Calculated properties

Lu2Ir3Si5 [Ibam] by r2SCAN -> mass per unit volume 10.99 g/cm^3, decomposition energy ΔEd (compound minus competing phases) -18 meV atom⁻¹, energy of cohesion 6.32 eV per atom, D(EF) 0.31 per eV per atom
AgMg2GaSe4 [I-42m] by r²SCAN+rVV10 -> mass per unit volume 4.46 g/cm^3, decomposition energy ΔEd (compound minus competing phases) 17 meV atom⁻¹, energy of cohesion 3.56 eV per atom
Sr2Hf7O16 [R-3] by r2SCAN -> mass per unit volume 8.92 g/cm^3, decomposition energy ΔEd (compound minus competing phases) 4 meV atom⁻¹, energy of cohesion 7.48 eV per atom
Bi₂NiO₆ [P4₂/mnm] by r2SCAN -> mass per unit volume 8.42 g/cm^3, decomposition energy ΔEd (compound minus competing phases) 56 meV atom⁻¹, energy of cohesion 3.89 eV per atom
Y₂O₂(O₂) [C2/m] by r2SCAN -> mass per unit volume 5.20 g/cm^3, decomposition energy ΔEd (compound minus competing phases) 1 meV atom⁻¹, energy of cohesion 6.50 eV per atom
L21 Ru₂FeSn by r2SCAN -> mass per unit volume 10.58 g/cm^3, decomposition energy ΔEd (compound minus competing phases) -41 meV atom⁻¹, energy of cohesion 5.23 eV per atom, D(EF) 0.47 per eV per atom
Tc3Fe13 [Amm2] by r2SCAN -> mass per unit volume 8.69 g/cm^3, decomposition energy ΔEd (compound minus competing phases) 58 meV atom⁻¹, energy of cohesion 4.91 eV per atom, D(EF) 0.63 per eV per atom
LaAu [Pnma] by r2SCAN -> mass per unit volume 10.10 g/cm^3, decomposition energy ΔEd (compound minus competing phases) 5 meV atom⁻¹, energy of cohesion 4.57 eV per atom, D(EF) 0.72 per eV per atom